| crystal | symmetry | system | theory | remark | result | expt. |
|---|---|---|---|---|---|---|
| aqueous cleavage of the Al-N bond of [Al(OH)3-NH2]⁻ (a cluster model of AlN in an alkali) by F⁻ | - | 3 further explicit waters, etchant at 1 mol/L, a path on which the metal first binds the new group | DLPNO-CCSD(T)/CBS//B3LYP-D4 plus ωB97M-V/SMD solvation | this method missed its lab check; continuum solvation is poor at so high a charge; includes the metal's uptake of water; the metal may hold too few waters | Gibbs free energy of association of the separated reactants into the reactant complex at 25 °C -4.8 kJ/mol; free energy of the Al–F bond-forming transition state TS1 relative to the isolated reactants at 25 °C 40.1 kJ/mol; G_rel of the intermediate after coordination of a new non-water ligand to the metal and before bond cleavage (25 °C, reference: separated reactants) -0.8 kJ/mol; free energy of the second transition state (Al–N bond breaking) relative to the isolated reactants at 25 °C 7.7 kJ/mol; free energy of the product complex with respect to the isolated reactants at 25 °C -10.5 kJ/mol | - |
| gas-phase dissociative ionization e⁻ + SnMe4 → SnMe3⁺ + CH3 + 2 e⁻ | - | - | PBE0-D3(BJ)//ωB97X-D3(BJ) | not checked against measurements | thermochemical threshold E_th(0 K) 9.19 eV | - |
| amorphous indium gallium zinc oxide with an atomic ratio of In:Ga:Zn = 2:1:2 | - | O atom (bonded to 1 In and 3 Zn; 3.83 Å from the defect) at interstitial H (charge -1; as H on metal; nearest metals In at 1.8 Å, Zn at 1.8 Å, In at 3.0 Å, Zn at 3.1 Å and Zn at 3.2 Å) | DFT (r2SCAN) | not checked against measurements; a learned potential made the glass; usually not the lowest form at this charge; without the cell's charged background, about 0.2 eV higher per unit of positive charge; with the core hole its sign may differ | initial-state O 1s core-level binding energy shift relative to the O average in the defect-free film -0.36 eV; initial-state O 1s core-level binding energy shift relative to the same atom in the defect-free structure -0.08 eV | - |
| TiN (100), bare | - | reaction [C4H9S]* + WF6 → F* + [C4H9S]WF5 at a full inhibitor layer of butanethiol (bound by BuSH → C4H9S* + ½ H2; 5.6 per nm²), 1.78 nm² cell | optB88-vdW//r2SCAN+rVV10 | not checked against measurements; other bonds change too; the reference layer relaxed to a lower form | ΔE_r for non-interacting reactants going to non-interacting products 1.18 eV | - |
| dissociation of adsorbed CH3C(O)2CHC(CH3)O into adsorbed acetylacetonate and adsorbed O on Ru(10-15) | - | acac: acetylacetonate | harmonic transition-state theory on optB88-vdW//rev-vdW-DF2 | the same calculation in rev-vdW-DF2 missed its lab check on barriers | 200 °C forward rate constant, log10(k/s⁻¹) 8.8; 300 °C forward rate constant, log10(k/s⁻¹) 9.7; 400 °C forward rate constant, log10(k/s⁻¹) 10.3; log10(k_rev/s⁻¹) at 300 °C, per site at unit coverages -0.5 | - |
| Cu | No. 225 | Si-B pair (Si on Cu's site and interstitial B), 108-site supercell, 4.05 Å apart, sharing 1 host neighbour, B beside 6 Cu | PBEsol on rescaled r2SCAN geometries | not checked against measurements; the lone B has another site of nearly the same energy; may not be converged with the k-mesh | binding energy (positive for attraction) 0.009 eV | - |
| amorphous indium gallium zinc oxide with an atomic ratio of In:Ga:Zn = 3:1:2 | - | In atom (bonded to 6 O; 3.51 Å from the defect) at an O vacancy holding one H (charge +1; as H on metal; the missing O was bonded to 3 In and 1 Zn; nearest metals Zn at 1.8 Å, In at 2.1 Å, In at 2.5 Å, In at 2.6 Å and Zn at 3.6 Å) | DFT (r2SCAN) | not checked against measurements; a learned potential made the glass; without the cell's charged background, about 0.2 eV higher per unit of positive charge; with the core hole its sign may differ | initial-state In 1s core-level binding energy shift relative to the In average in the defect-free film 0.35 eV; initial-state In 1s core-level binding energy shift relative to the same atom in the defect-free structure -0.04 eV | - |
| BH2⁻ formation through loss of neutral OH in DEA to gaseous BH2(OH) | - | - | B2GP-PLYP-D3(BJ)//ωB97X-D3(BJ) | not checked against measurements; a ground state's spin is unsure | thermochemical threshold E_th(0 K) 6.27 eV | - |
| the gas-phase dissociative ionization e⁻ + SiBrI → SiI⁺ + Br + 2 e⁻ | - | - | CCSD(T)//ωB97X-D3(BJ) | not checked against measurements | thermochemical threshold E_th(0 K) 10.71 eV | - |
| free-standing (101) slab of polar orthorhombic (Pca21) ZrO2 with 8 cation layers | - | polar axis c, with 1 × (F⁻ added on the positive face and O replaced by F on the negative face) per 37 Å² cell | r2SCAN+rVV10 | not checked against measurements | in-plane surface stress τ in the direction of the 5.06 Å cell vector (positive in tension) 0.31 N/m; surface stress perpendicular to the 5.06 Å cell edge (tensile positive) 4.82 N/m; magnitude of the shear component of the surface stress along the 5.06 Å axis 0.53 N/m | - |
| bare CoSi2(111), ending in a Si-Co-Si trilayer | - | reaction SiMe3(NMe2) → C5H14NSi* + H* (by C-H scission; SiMe3(NMe2) = (dimethylamino)trimethylsilane), 1.10 nm² cell | r2SCAN+rVV10 | this method missed its lab check on barriers | activation barrier from the adsorbed state 0.71 eV; transition-state level, with the zero of energy at the separated reactants -0.40 eV | - |
| gaseous WH6 | - | name: tungsten hexahydride | ωB97X-D3(BJ) | - | zero-point energy E_ZP 1.254 eV; lowest vibrational frequency in the harmonic approximation 685 1/cm; highest harmonic frequency 2163 1/cm | - |
| regular Si-N bond near the interface of nitrided SiO2 on Si(001) | - | 1.5 Å into the amorphous SiO2 from interface 1, total charge 0, reaction: Si-N + H2 → Si-H + H-N | hybrid DFT (HSE06) | one path at one site in one model; may include a change elsewhere in the stack; the reactants have a lower arrangement; not checked against measurements | energy of the initial state with respect to the neutral site plus free H2 0.44 eV | - |
| orthorhombic Mo2C | - | - | RPBE//rev-vdW-DF2 | not checked against measurements | heat of formation -0.1 eV atom⁻¹ | formation enthalpy = -52.3 kJ/mol (orthorhombic, 298 K) |
| ZrO2 with the monoclinic P21/c structure and dual cation substitution by Ba (3.12%) and Ta (6.25%) | - | stress-free, one quasi-random Zr29Ta2BaO64 cell | DFT (r2SCAN) | not checked against measurements | short lattice constant of the pseudocubic cell 5.167 Å; intermediate pseudo-cubic cell parameter 5.242 Å; longest cell edge in the pseudocubic setting 5.326 Å | - |
| a-SiO2 (4.1 OH/nm²) | - | (2,4-dimethylpentadienyl)(ethylcyclopentadienyl)ruthenium adsorbed on a full inhibitor layer of trimethoxy(propyl)silane (bound by Si(nPr)(OMe)3 + H* → SiC5H13O2* + CH4O; 2.8 per nm²), less one molecule per cell,, 1.45 nm² cell | HSE06-D3(BJ)//r2SCAN+rVV10 | not checked against measurements; one patch of a glass that a learned potential made; the slab has a lower form | adsorption energy for molecular (undissociated) adsorption, negative if favourable -0.93 eV | - |
| the gas-phase dissociative electron attachment e⁻ + InOI → InI + O⁻ | - | - | ωB97M-V//ωB97X-D3(BJ) | not checked against measurements | thermochemical threshold E_th(0 K) 0.76 eV | - |
| SiO2/Al0.25Ga0.75N (polar faces) | - | Si atom (bonded to 4 O at 1.60 to 1.63 Å; 6.0 Å into the amorphous SiO2 from the interface at the N face (000-1) of Al0.25Ga0.75N) in a stack | hybrid DFT (HSE06) | one small model of the interface | IAO atomic charge of silicon in the electronic ground state 1.85 e | - |
| HF/β-Si3N4(0001) with 6.0 Cl nm⁻² and 6.0 NH nm⁻² | - | coverage 0.67 per nm², intact | RPA@PBEsol//r2SCAN+rVV10 | not checked against measurements; at best metastable, as a reacted form is lower in r2SCAN+rVV10 | ΔE_ads (negative means binding) -0.10 eV | - |
| gas-phase reaction Ga(iPr)3 → GaH(iPr)2 + propene | - | - | ωB97M(2)//PBE0-D3(BJ) | the same calculation in ωB97M-V missed its lab check | enthalpy of activation at 298 K (one step) 136.6 kJ/mol | - |
| 3R-MoS2 | R3m | Nb on Mo's site, in the growth that favours it most, with chemical potentials relative to the elements of -3.17 eV for Nb and -2.47 eV for Mo | r2SCAN+rVV10 with HSE06 band edges + a hydrogenic model with r2SCAN's band mass | not checked against measurements | defect formation energy at the valence band maximum (q = 0) 0.12 eV | - |
| amorphous In-Ga oxide (In:Ga = 3:1) | - | O atom (bonded to 2 In and 1 Ga; 2.78 Å from the defect) at an O vacancy (charge +2; the missing O was bonded to 4 In; nearest metals In at 2.3 Å, In at 2.3 Å, In at 2.5 Å, In at 3.0 Å and In at 3.2 Å) | DFT (r2SCAN) | such values missed their lab check; a learned potential made the glass; includes a lasting rearrangement of the glass | nuclear quadrupole coupling constant C_Q of ¹⁷O 5.41 MHz; asymmetry parameter of the nuclear quadrupole interaction 0.28 | - |
| SiBr2I2 adsorbed on Si-terminated TaSi2(10-12) | - | - | rev-vdW-DF2 | this method missed its lab check on binding energies | harmonic-oscillator adsorption free energy at 10 Pa, 200 °C 0.70 eV; harmonic-oscillator adsorption free energy at 10 Pa, 300 °C 0.97 eV; harmonic-oscillator adsorption free energy at 10 Pa, 400 °C 1.23 eV | - |
| amorphous InGaZnO4 | - | O atom (neighbours Ga at 1.83 Å (which has 4 O), Zn at 1.95 Å (5 O), Zn at 1.98 Å (4 O)), defect-free, quenched sample 8, rearranged to a lower form, 1 eV broadening, energy scale calibrated to ZnO's measured peak | r2SCAN with half a core hole | such values missed their lab check; a learned potential made the glass | oxygen K-edge XAS onset (0.25 Mb cross-section threshold) 532.03 eV; center of mass of the O K-edge XAS spectrum between 528 and 548 eV 538.90 eV; O K-edge XAS peak position (1st of 4 peaks) 535.6 eV; photon energy of O K-edge absorption peak 2 of 4 540.3 eV; photon energy at the 3rd of 4 O K-edge absorption maxima 543.3 eV; photon energy of the 4th of 4 absorption maxima at the oxygen K edge 546.6 eV | - |
| *W(CH3)2 → *W(CH2)(CH3) + *H over W(110) | - | - | rev-vdW-DF2 | this method missed its lab check | activation barrier relative to the adsorbed reactant 0.40 eV | - |
| chlorinated monoclinic HfO2(-111), with 2.3 terminal Cl and 6.9 bridging Cl per nm² | - | surface Hf atom (bonded to 6 O and Cl; 2.9 Å below the surface's top heavy atom; one of 3 alike) | r2SCAN ΔSCF on r2SCAN+rVV10 geometries | its lab check passed, but had no case like this; less sure for a transition metal in a compound | Hf 4f7/2 core-level shift with respect to the substrate line 0.21 eV; Hf 4f7/2 core-level shift excluding final-state screening, relative to the same line of the substrate 0.20 eV; final-state contribution to the Hf 4f7/2 core-level shift relative to the substrate peak 0.01 eV | - |
| amorphous In-Ga-Zn oxide (In:Ga:Zn = 5:1:3) | - | O atom (bonded to 2 In and 2 Zn; 3.75 Å from the defect) at an O vacancy (charge +2; the missing O was bonded to 2 In and 1 Zn; nearest metals Zn at 2.0 Å, In at 2.4 Å, In at 2.5 Å, In at 3.4 Å and In at 3.5 Å) | DFT (r2SCAN) | such values missed their lab check; a learned potential made the glass | nuclear quadrupole coupling constant C_Q of ¹⁷O -2.15 MHz; asymmetry parameter of the nuclear quadrupole interaction 0.81 | - |
| gaseous RuH2Cl | - | name: chlorodihydridoruthenium | binary-encounter-Bethe (BEB) theory on Hartree-Fock orbitals with an ωB97M-V threshold | not checked against measurements; Hartree-Fock's electronic state may differ from DFT's; a species has a lower, rearranged form | peak value of the total electron ionisation cross-section Q_ion 9.49 Å²; electron energy at the peak of the ionisation cross section 72 eV | - |
| the gas-phase dissociative ionization e⁻ + RuHCl → RuCl⁺ + H + 2 e⁻ | - | - | ωB97M-V//ωB97X-D3(BJ) | not checked against measurements; a ground state's spin is unsure | thermochemical threshold E_th(0 K) 10.55 eV | - |
| Si | - | Te–N defect pair (Te_Si–N_i), charge +1, Cs symmetry, local vibrational mode: the 3rd highest of 3, mostly of atoms other than the defect's N | DFT (r2SCAN) | - | kinetic energy distribution (KED) fraction for one silicon atom 1.76 Å from the defect's nitrogen 0.47; kinetic energy distribution (KED) fraction for one silicon atom 1.74 Å from the defect's nitrogen 0.22; kinetic energy distribution (KED) fraction for one silicon atom 1.71 Å from the defect's nitrogen 0.19; fraction of the mode's kinetic energy localized on the defect's N atom 0.05 | - |
| amorphous indium gallium zinc oxide with an atomic ratio of In:Ga:Zn = 3:2:1 | - | Ga atom (bonded to 4 O at 1.81 to 1.86 Å), defect-free, quenched sample 1 | LAK on r2SCAN geometries | such values missed their lab check; a learned potential made the glass | ⁷¹Ga quadrupolar coupling constant C_Q 11.5 MHz | - |
| clean RuAl(110) slab | - | C atom (bonded to H and 2 C, and to Ru of the surface; one of 2 alike) of intact adsorbed thiophene, coverage 1.00 per nm² | RPBE ΔSCF on r2SCAN+rVV10 geometries | its lab check passed, but had no case like this; at best metastable, as a reacted form is lower | C 1s binding energy (referenced to the Fermi level, calibrated to one measured line) 284.16 eV | - |